Simulation summary

According to DFT-PBEsol, TiAuAl in F-43m has a Poisson's ratio (Hill average) of 0.305, a longitudinal speed of sound in a polycrystal of 5.033 km/s, a transverse speed of sound in a polycrystal of 2.663 km/s and an elastic Debye temperature of 336.2 K.
According to DFT-PBEsol, Mg$_2$ZnBN$_3$ in P6$_3$/mmc has a hole mass (harmonic mean over directions) of 0.438 m_e.
According to DFT-HSE06, MgAg$_2$SiSe$_4$ in I-4 has a computed smallest direct gap of 2.268 eV, a hole mass (harmonic mean over directions) of 0.946 m_e, a shear modulus (Hill average) of 15.87 GPa, a Young's modulus (Hill average) of 43.07 GPa, an elastic constant C11 of 65.50 GPa and an elastic constant C12 of 42.39 GPa.
At the DFT-HSE06 level, phi-AgIn$_2$ (-4.5% (110) biaxial strain) (remark: doubtful) shows an energy relative to the unstrained cell of 22.00 meV/atom.